ErMoO₄F in P2₁/c, calculated at 300 K by r²SCAN => lattice thermal conductivity (kL) 2.7 W m-1 K-1, κL (isotopically pure) 2.7 W m-1 K-1, lattice thermal conductivity at a crystallite size of 100 nm 2.0 W m-1 K-1, lattice thermal diffusivity 1.2 mm²/s, constant-volume volumetric heat capacity ρc_v 2.33 MJ/(m³ K), heat-capacity-weighted anharmonic phonon linewidth as a percentage of frequency 2.8
Nb2Co2GaSb in I-42d by r²SCAN (remark: without LO-TO splitting) => highest Γ-point phonon frequency 296 1/cm
Sr2MgMoO6 in I4/m by r²SCAN => high-frequency dielectric constant 4.42, ionic dielectric constant ε_ion 19.0, refractive index n 2.10, linear birefringence 0.007, reflectance in the transparent region below the gap 0.126, αel 15.6 Å³ per formula unit
Ti(PO4)F in C2/c, holes by r2SCAN + SOC => Seebeck coefficient (1e+18 cm⁻³ doping, 600 K) 819 μV K⁻¹, Seebeck coefficient (1e+19 cm⁻³ doping, 600 K) 621 μV K⁻¹, Seebeck coefficient (1e+20 cm⁻³ doping, 600 K) 422 μV K⁻¹, Seebeck coefficient (1e+21 cm⁻³ doping, 600 K) 226 μV K⁻¹